Computed values

* Ta2W3(010) (No. 69), film thickness 4.6 Å: PBE (remark: doubtful: it includes the strain energy of another functional's geometry) surface energy per unit area 2.9 J/m²